Calculated properties

[r²SCAN+rVV10] β-Si3N4(0001) with 6.0 NH2 and 6.0 NH per nm², reaction N-H* + Al(NMe2)3 → N-Al(NMe2)2* + HNMe2 (first ligand exchange), 1.50 nm² cell: d(Al–N) of the new bond in the product = 1.77 Å